Simulation summary

VGeAs [P2₁/m], no spin
functional: r²SCAN
volume per atom: 15.8 Å^3/atom

Ca₂HgF₆ [R-3m]
functional: r2SCAN+rVV10
volume per atom: 14.2 Å^3/atom

CsTaTe3 [Cmc21]
functional: r²SCAN
volume per atom: 37.3 Å^3/atom

MgMnAlH6 [F-43m]
functional: r²SCAN
volume per atom: 6.6 Å^3/atom